Task: estimate the r2SCAN+rVV10 result for Ca3Cu2Ge2P4 in P-3m1.
Answer: monolayer WF 3.85 eV, vertical distance between the top and bottom atoms of a layer 14.07 angstrom, layer strain upon isolation from the bulk -0.2 %, interlayer d-spacing of the bulk 16.87 angstrom and shortest interlayer contact distance d_min 3.62 angstrom

Q: What does r2SCAN with HSE06 band edges give for a Co_Ti center in strontium titanium nitride (Sr5Ti2N6) in C2/c (in the growth that favours it most) (remark: further charges may be stable)?
A: The E_f(q = -3, EF = E_VBM) is 8.04 eV.

Task: estimate the r²SCAN result for a pair of H_O and O_H antisite defects in NdHO in P4/nmm (charge: 0).
Answer: total energy change on exchanging the positions of two nearby atoms 0.27 eV

Task: estimate the HSE result for the (100) surface of BaZn(CN2)2 in Pbca (ending in Zn over N, from the bulk band edges).
Answer: ionization potential (IP) 5.67 eV

Task: estimate the r2SCAN with HSE06 band edges result for a Ge_Sb center in half-Heusler TiCoSb.
Answer: (1-/0) thermodynamic transition level above the valence band edge 0.03 eV and (1-/0) thermodynamic transition level below the conduction band edge 1.38 eV

Task: estimate the r²SCAN result for a neutral Ni vacancy in ScNiGa2 in Cmcm (Ni-rich).
Answer: unrelaxed defect formation energy 1.83 eV and total moment difference (final − initial) 0.0 μ_B

Task: estimate the r²SCAN result for a dilute La_Mn center in rock-salt MnN (remark: with a chemical potential of -0.57 eV for the replaced atom).
Answer: E_sol relative to the pure solute element 0.45 eV

Q: What does r²SCAN give for the (111) surface of TiW3 in Fm-3m (ending in Ti over W)?
A: The WF is 3.46 eV.

Task: estimate the HSE result for the (O_P–Se_P) defect complex in cubic InP in F-43m (remark: the host may rearrange around O_P–Se_P(0)).
Answer: Eb (positive if bound) for n-type limit, EF = Ec 0.54 eV and Eb (positive if bound) for neutral pair from neutral constituents 0.54 eV

Task: estimate the r2SCAN with HSE06 band edges result for a Va_Si center in Cu2SiSe3 in Cc (remark: further charges may be stable).
Answer: no. of unpaired electrons for defect charge 0 0.00, no. of unpaired electrons for defect charge -1 1 and no. of unpaired electrons for defect charge -2 2

Q: What does r2SCAN+rVV10 give for strontium calcium bismuth iodide (SrCaBiI) in R-3m?
A: The monolayer electron affinity χ is 3.32 eV, the vertical distance between the top and bottom atoms of a layer is 11.49 angstrom, the layer strain upon isolation from the bulk is -0.9 %, the interlayer d-spacing of the bulk is 14.22 angstrom and the shortest interlayer contact distance d_min is 4.18 angstrom.

Task: estimate the HSE result for a N_O center in wollastonite-type CaGeO3 (site 2i at 0.26 0.32 0.27).
Answer: ZPL (h⁺ capture at q = -1) 2.81 eV, Franck–Condon relaxation energy on hole trapping by the -1 charge state 1.29 eV, ⟨ħω⟩ (h⁺ capture, initial q = -1) 62 meV, HR factor S, lower limit (h⁺ capture, charge state -1) 20.9, classical activation energy for non-radiative capture of a hole by the defect with charge -1 0.44 eV and photoluminescence peak energy for radiative recombination of a valence-band hole with the defect in charge state -1 1.51 eV